{"compound": "amorphous indium zinc oxide with an atomic In:Zn ratio of 1:2", "system": "O atom (bonded to 1 In and 3 Zn at 1.96 to 2.20 Å), defect-free, quenched sample 6", "method": "r2SCAN meta-GGA", "remark": "such values missed their lab check; a learned potential made the glass", "oxygen-17 quadrupolar coupling C_Q [MHz]": -2.21, "asymmetry ηQ of the quadrupole coupling tensor": 0.70}
{"compound": "alpha-Al2O3", "space_group": "R-3c", "system": "Au on Al's site, charge 0, spin 1, about C3 symmetry, nucleus: Al with 6 O at 1.82 to 1.99 Å, 3.25 Å from the atom with the most spin, mean of 3 alike", "method": "r2SCAN on HSE06 geometries", "remark": "the isotropic part lacks core polarization", "²⁷Al Fermi contact coupling A_iso [MHz]": -2.45, "axial part b of the aluminum-27 hyperfine interaction (A∥ = A_iso + 2b) [MHz]": 0.36}
{"compound": "SiO₂(101) (α-cristobalite, single SiOH: 4.9 nm⁻²)", "system": "N atom (in C7H10HfN; bonded to 2 C and Hf; accepting an H bond from O) of the adsorbed product of the step O-Hf(C5H5)(NMe2)2* → O-Hf(C5H5)(NMeCH2)* + HNMe2 (earlier: HfCp(NMe2)3 binds at O-H and loses NMe2 as HNMe2), coverage 0.61 per nm²", "method": "r2SCAN ΔSCF on r2SCAN+rVV10 geometries", "remark": "not checked against measurements; the product may have lower forms", "core-level N 1s binding-energy shift relative to N bonded to 2 C and Hf in gaseous HfCp(NMe2)3, a mean over 3 such atoms [eV]": -0.13, "N 1s ΔEi, initial-state part, relative to N bonded to 2 C and Hf in gaseous HfCp(NMe2)3, averaged over 3 such atoms [eV]": 0.43, "final-state component of the N 1s XPS shift relative to N with 2 C and Hf neighbors in gaseous cyclopentadienyltris(dimethylamido)hafnium, a mean over 3 such atoms [eV]": -0.56}
{"compound": "bare anatase TiO₂(101) slab", "system": "ordered monolayer of the carboxylic acid C8H8O2 (R-COOH → RCOO* + H*, R = benzyl, H* on a surface anion)", "method": "r2SCAN+rVV10 on rev-vdW-DF2 geometries", "remark": "not checked against measurements; a small difference, which magnifies errors", "energy change per molecule added on taking the packing density from 2.58 to 3.45 per nm² (negative if energy is released) [eV]": -1.8, "energy change per molecule added on taking the packing density from 3.45 to 5.17 per nm² (negative if energy is released) [eV]": -0.9}